Simulation summary

When Ta$_{i}$ in tetragonal ordered Ga$_{0.5}$Al$_{0.5}$Sb (P$\bar{4}$m2) (ordered phase of the alloy) is calculated with HSE06 (remark: a lower state may be missing; this method missed its lab check), the highest stable defect charge state is 2 e and the lowest value of q among the stable charge states is 0.00 e. When C$_{O}$ in hexagonal lanthanum sesquioxide (net spin moment: 0 μB for charge +4, 1 μB for charge +3, metastable defect configuration for charge +3) is calculated with HISS (remark: it has rearranged away from the named sites; one charge is never the lowest (negative U); the host also self-traps holes; such values missed their lab check), the E$_{em}$ for hole capture at q = +3 (vertical, if radiative) is 2.19 eV and the vertical optical transition energy for hole ionization at q = +4 is 5.17 eV. We ran HSE06//r2SCAN+rVV10 on initially bare InP(110), after adsorbing 4.1 Br per nm² (1.47 nm² cell) (remark: a rebuilt layer, which a real surface needn't reach; r2SCAN+rVV10 missed its lab check on level shifts) and found that its ΔE$_{vac}$ vs. the unmodified surface (referenced to the potential deep in the slab) is 1.08 eV. When Pd$_{Zn}$ in zinc-blende ZnS (F$\bar{4}$3m) is calculated with DD-RSH-CAM, the highest stable defect charge state is 1 e and the lowest value of q among the stable charge states is -2 e. We ran HSE06 on Al on Ge's site next to P on Ge's site in diamond-cubic Ge (Fd-3m) (at the measured lattice, charge 0, C3v symmetry) and found that its average distance between the defect P and its 3 neighbouring Ge atoms in a supercell of 64 lattice sites sampled at a single k-point is 2.404 Å and its d(Al–P) at the defect (64-atom host supercell, 1 k-point) is 2.416 Å. We ran r2SCAN on monolayer GeSe in the SnS structure (at -2% biaxial strain, in a form that is relaxed from a start with the two planes slid opposite ways, and the metals close together between the chalcogens, on the polar form's lattice) (remark: not checked against measurements; the gap closes away from the polar form, so it's sensitive to the k-mesh) and found that its total energy with respect to the polar structure is -51.32 meV per 4-atom cell. When the loss of one Br atom from adsorbed Hf(NH$_{3}$)Br$_{2}$ to the Hf/N-terminated HfN(100) surface, leaving Hf(NH$_{3}$)Br* and Br* is calculated with optB88-vdW//rev-vdW-DF2 (remark: the same calculation in rev-vdW-DF2 missed its lab check), the E$_{TS}$ − E$_{IS}$, with the adsorbed reactant as initial state is 0.67 eV. We ran LAK on r2SCAN geometries on an O atom (neighbours Ga at 1.85 Å (which has 4 O), Ga at 1.85 Å (3 O), In at 2.14 Å (6 O); 2.84 Å from the defect) at an O vacancy holding one H (charge 0; as H on metal; the missing O was bonded to 1 In, 1 Ga and 2 Zn; nearest metals Ga at 2.0 Å, Zn at 2.2 Å, In at 2.3 Å, Zn at 2.4 Å and In at 3.5 Å) in amorphous InGaZnO$_{4}$ (a-InGaZnO$_{4}$) (remark: a learned potential made the glass; it may ionize in a larger cell; this form is never the stable one in HSE06) and found that its s-orbital spin population in the atom's PAW sphere is 0.006 electrons and its α minus β p-electron population in the atom's PAW sphere is 0.041 electrons. We ran ωB97X-D3(BJ) on gaseous CH3N(CH3)SiH2PH2 and found that its permanent dipole moment is 1.88 D. When Re$_{In}$ in indium mononitride is calculated with DD-RSH-CAM, the nearest-neighbor Re-N distance (charge state +4) is 1.81 Å and the Re dopant offset from the lattice site at q = +4 is 0.01 Å. We ran r2SCAN ΔSCF on r2SCAN+rVV10 geometries on a C atom (in C4H10AlO; bonded to 3 H and Al) of reacted AlMe2(OiPr) (split into C4H10AlO (on Hf and O) and CH3 (on Hf)) on bare (001) surface of monoclinic HfO$_{2}$ (areal coverage of 0.95 per square nanometer) (remark: not checked against measurements; the surface is metastable, as it has a lower form; other products may be lower) and found that its C 1s BE shift from the gas-phase DMAI value for C with bonds to 3 H and Al is -0.59 eV, its initial-state part of the C 1s shift (relative to C bonded to 3 H and Al in gaseous AlMe2(OiPr)) is 0.37 eV and its relaxation (final-state) contribution to the C 1s core-level shift relative to C bonded to 3 H and Al in gaseous (CH3)2AlOCH(CH3)2 is -0.96 eV. We ran r2SCAN with a full core hole on an O atom (neighbours Ga at 1.82 Å (which has 5 O), Ga at 1.82 Å (4 O), Ga at 1.93 Å (5 O)) in amorphous Ga$_{2}$O$_{3}$ (a-Ga$_{2}$O$_{3}$) (sample 7, generated by quenching, no defect introduced, smeared by 1 eV, energy axis anchored to the peak position measured for ZnO) (remark: not checked against measurements; a learned potential made the glass) and found that its O K-edge absorption cross section at the 1st of 3 peaks is 1.04 Mb, its oxygen K-edge photoabsorption cross section at peak 2 of 3 is 0.88 Mb and its O K-edge XANES intensity at the top of peak 3 of 3 (as a cross section) is 0.45 Mb. We ran rev-vdW-DF2//r2SCAN+rVV10 on the ligand transfer F* + BCl3 → Cl* + BFCl2, which hands Cl to a top Ba atom (originally bonded to 7 F) on BaF2(111) (1.48 nm² cell) (remark: not checked against measurements) and found that its energy of the lowest-energy bound state located relative to the separated reactants is -2.06 eV and its reaction energy from the most stable bound state found to the separated products is 1.29 eV. When an N vacancy (charge -1; 1.2 Å into the amorphous Si3N4 from the interface; nearest its centre are Si at 1.6 Å, Si at 1.7 Å and Si at 2.1 Å) in a stack of Si3N4 on Si(111) is calculated with PBEsol on HSE06 geometries (remark: atoms' shifts narrowly missed their lab check; one small model of the interface), the defect-induced chemical shift of the nitrogen 1s binding energy (initial state, one atom, higher-valued of 2 environments at 3.5 Å from the defect centre) is -0.21 eV, the initial-state Si 2p binding energy shift due to the defect, for a single atom 3.7 Å from the defect centre is -0.41 eV, the initial-state N 1s binding energy shift due to the defect, for a single atom 3.7 Å from the defect centre is -0.09 eV and the initial-state N 1s binding energy shift due to the defect, for a single atom 3.8 Å from the defect centre is -0.10 eV. We ran BEEF-vdW on rev-vdW-DF2 geometries on an ordered monolayer of the alcohol C12H26O (R-OH → RO* + ½ H2, R = dodecyl) on adsorbate-free Co(0001) surface (packing density 3.81 molecules/nm², 1 per supercell) (remark: this kind of calculation missed its lab check; such changes were mostly too negative) and found that its ΔWF upon coating is -1.69 eV. When carbon on the oxygen site with added hydrogen near the interface of a-Al$_{2}$O$_{3}$ on a-In$_{3}$GaZn$_{2}$O$_{8}$ (within non-crystalline Al$_{2}$O$_{3}$, 0.3 Å from interface no. 1) is calculated with HSE06 (remark: one site in one model; one charge is only metastable; the glass itself may hold the carrier; includes a wider rearrangement of the stack; its depth differs with its charge; this method missed its lab check), the E$_{t}$ − E$_{v}$ (+3/-1), a-In$_{3}$GaZn$_{2}$O$_{8}$ is 2.93 eV and the E$_{t}$ − E$_{v}$ (+2/+1), a-In$_{3}$GaZn$_{2}$O$_{8}$ is 2.34 eV. When the reaction Ir(hfac)(CO)2* + O* → Ir(CF3C(O)CC(CF3)O)(CO)2* + OH* on Ir(211) precovered with 5.5 O per nm² (1.82 nm² cell, hfac: hexafluoroacetylacetonate) is calculated with r2SCAN+rVV10//rev-vdW-DF2 (remark: the same calculation in rev-vdW-DF2 missed its lab check on clean surfaces' barriers; the layer rearranges into a higher form than its reference, and a lower one may exist; the search may have missed a lower arrangement of the layer), the transition-state energy relative to the separately adsorbed reactants is 1.14 eV. When an O atom (bonded to 4 In; 2.79 Å from the defect) at an O vacancy holding one H (charge -1; as H on metal; the missing O was bonded to 4 In; nearest metals In at 2.0 Å, In at 2.2 Å, In at 2.3 Å, In at 2.4 Å and Zn at 3.3 Å) in amorphous InZnO_x (In/Zn = 5/1) is calculated with r2SCAN (remark: not checked against measurements; a learned potential made the glass; it may ionize in a larger cell; metals trap two of the electrons, and in HSE06 such forms are almost never as stable as charge +1; without the cell's charged background, about 0.2 eV higher per unit of positive charge; with the core hole its sign may differ), the ΔE$_{B}$(O 1s, initial state) with respect to the pristine-film O average is 0.12 eV and the O 1s binding energy shift in the initial-state approximation, relative to the same atom without the defect is 0.01 eV. When a stepped V(110) surface with a single Hf adatom at a close-packed step is calculated with transition-state theory on r2SCAN+rVV10 with PBEsol's prefactor (remark: this method missed its lab check on barriers), the Γ$_{hop}$ per path for step descent at 25 °C is 6.9e-16 s⁻¹, the Γ$_{hop}$ per path for step descent at 100 °C is 2e-10 s⁻¹, the Γ$_{hop}$ per path for step descent at 250 °C is 0.00035 s⁻¹ and the Γ$_{hop}$ per path for step descent at 400 °C is 1.0 s⁻¹. We ran r2SCAN on the P$_{N}$-Sc$_{Ga}$ complex in gallium mononitride (total spin moment of 1 μB in the +1 charge state and 0 μB in the 0 charge state) (remark: the pair isn't bound at some charges; one charge would lose its carrier to a band) and found that its mass-weighted structural difference ΔQ = (Σ m$_{i}$ ΔR_i²)^½ between charge states +1 and 0 is 0.87 amu^½ Å and its maximum atomic displacement between charge states +1 and 0 is 0.06 Å. We ran LC-ωPBE-D3(BJ)/SMD//B3LYP-D4 on the Si(OH)$_{2}$F-CH$_{3}$ + H$_{2}$SO$_{5}$ reaction in water (Si–C bond oxidation, low-k OSG cluster model) (explicit solvation +3 H2O, 1 M etchant, components pre-bound, alternative to the lowest path located, stepwise oxidation) (remark: this method missed its lab check) and found that its ΔG‡ at 25 °C (maximum rise in G from the reactants or any prior minimum) is 167.5 kJ mol⁻¹. When an O atom (bonded to 1 Ga and 3 Zn; 2.93 Å from the defect) at interstitial H (charge -1; as H on metal; nearest metals Zn at 1.7 Å, Zn at 1.8 Å, Zn at 1.9 Å, Zn at 2.4 Å and Ga at 3.1 Å) in amorphous oxide with a metal composition of In:Ga:Zn = 1:3:6 is calculated with HSE06 on r2SCAN geometries (remark: such values missed their lab check; a learned potential made the glass; usually not the lowest form at this charge; includes a lasting rearrangement of the glass), the C_Q (e²qQ/h) of ¹⁷O is 2.33 MHz. We ran TASK on Mg on Ga's site near the interface of amorphous Al2O3 on β-Ga2O3(-201) (β-Ga$_{2}$O$_{3}$, d = 2.2 Å from interface 1) (remark: one site in one model; shallow levels aren't counted) and found that its stable charge state q for E$_{F}$ at valence-band maximum of β-Ga$_{2}$O$_{3}$ is 0.00 e and its stable charge state at E$_{F}$ = CBM of β-Ga$_{2}$O$_{3}$ is -1 e. When Mg diffusion along the symmetric tilt grain boundary of hcp Ru with boundary plane (10$\bar{1}$2) and tilt axis [1$\bar{2}$10] is calculated with PBEsol (remark: the same calculation in r2SCAN missed its lab check), the ΔE$_{sub}$ of Mg relative to the most stable Mg state there is 0.00 eV, the ΔE(Mg_Ru–V_Ru) vs. the lowest-energy Mg configuration there is 1.26 eV and the energy of the Mg interstitial/interstitialcy relative to the lowest-energy Mg configuration there is 4.02 eV. We ran HSE06 (relaxed in HSE06) on F_O in amorphous In-Ga-Zn-O (In:Ga:Zn = 2:3:1) (oxygen position formerly bound to two gallium atoms at 1.88 and 2.02 Å, zinc at 2.12 Å and indium at 2.22 Å) (remark: a learned potential made the glass; not checked against measurements; one site in one model; one of its charges may have a lower form; includes a lasting rearrangement of the glass) and found that its trap depth E$_{c}$ − E$_{t}$ (+/-) is -0.96 eV. We ran ωB97X-D3(BJ) on the gas-phase reaction B(CH$_{3}$)$_{3}$ + SiH$_{3}$N(CH$_{3}$)$_{2}$ → B(CH$_{3}$)$_{2}$(N(CH$_{3}$)$_{2}$) + SiH$_{3}$CH$_{3}$ and found that its length of the newly formed B–N bond in the first product is 1.41 Å, its MBO of the newly formed B–N bond in product 1 is 1.37, its Hirshfeld partial charge on the B atom of the first product is 0.17 e, its d(Si–C) of the new bond in the second product is 1.87 Å, its Si–C Mayer bond order in the second product (new bond) is 1.10 and its q(Si) (Hirshfeld, second product) is 0.31 e. When BCl$_{3}$ on clean Ag(111) (molecular adsorption, coverage 0.87 nm⁻²) is calculated with rev-vdW-DF2 (remark: the same calculation in r2SCAN+rVV10 missed its lab check), the E$_{ads}$ (negative for stable adsorption) is -0.34 eV. When P on B's site at the As core of the 90° Shockley partial in BAs (F-43m) (Burgers vector 1/6⟨112⟩, line along ⟨110⟩, glide plane (111), core structure: glide set, with the double-period reconstruction, one defect per 13.5 Å of line) is calculated with HSE06 on r2SCAN geometries (remark: the same calculation in r2SCAN missed its lab check in Si; the core shifts or is rebuilt, so it depends on the defects' spacing; includes the potential of a charged line, which depends on the cell; an electronic state is unsure), the E$_{b}$ to the dislocation (E$_{b}$ > 0 attractive), E$_{F}$ − E$_{VBM}$ = 0.13 eV is 0.06 eV and the E$_{b}$ to the dislocation (E$_{b}$ > 0 attractive), E$_{F}$ − E$_{VBM}$ = 0.89 eV is 2.85 eV. When O interstitial near the amorphous HfO$_{2}$/amorphous Al$_{2}$O$_{3}$ interface (4.4 Å deep in amorphous HfO$_{2}$ measured from interface 2, +2 state with 1 Hf and 2 O neighbours, -2 state with 3 Hf neighbours, E$_{F}$ = E$_{VBM}$ of a-HfO$_{2}$, relative to free O$_{2}$ molecules) is calculated with HSE06 (remark: one site in one model; not checked against measurements), the E$_{form}$(q = +2) is 0.25 eV, the E$_{form}$(q = +1) is 0.19 eV and the E$_{form}$(q = 0) is 0.90 eV. When the etch step Cl(g) → Cl (on the site's own Si), with the surface's Ge-Si parted (the first reaction of Cl• near the Si-Si back bond of (*Ge)(*Si)SiCl2; once the site has reacted with 1 Cl2; Ge in place of one of the site's Si neighbours) on (100) silicon with a 2×1 dimer reconstruction and every dimer atom singly Cl-terminated (1.18 nm² slab model) is calculated with r2SCAN+rVV10 (remark: includes the strain of a crowded layer; so low a frequency is only rough), the lower bound on the wavenumber of the unstable (imaginary) mode at the TS is 44 1/cm. We ran PBE0-D3(BJ)/SMD//B3LYP-D4 on H$_{3}$PO$_{4}$-assisted hydrolysis of the Si–N bond in the SiBN cluster model SiF$_{3}$-NHBH$_{2}$ in aqueous solution (3 additional explicit water molecules, 1 M etchant, associative mechanism) (remark: this method missed its lab check) and found that its ΔG$_{TS4}$ relative to the sum of the isolated reactants (Si-N scission, T = 25 °C) is 29.1 kJ mol⁻¹ and its free energy of the product complex with respect to the isolated reactants at 25 °C is -26.2 kJ mol⁻¹. When one CH4 molecule in amorphous SiC:H with a hydrogen content of 42 at.% (simulation cell Si$_{40}$C$_{44}$H$_{60}$) (at one cell's bottleneck, in a ring of 9 Si and 9 C atoms, centred 1.29 Å from the nearest atom of the undisturbed glass, closest contact H to H 1.69 Å) is calculated with transition-state theory on r2SCAN+rVV10 (remark: not checked against measurements; the glass is a bond-switching model; uncertain by an order of magnitude or more; a real film may be far more permeable), the log10 of that cell's dilute-gas permeability in mol/(m s Pa) at 25 °C is -63.0, the log10 of that cell's dilute-gas permeability in mol/(m s Pa) at 200 °C is -45.5 and the log10 of that cell's dilute-gas permeability in mol/(m s Pa) at 400 °C is -36.6.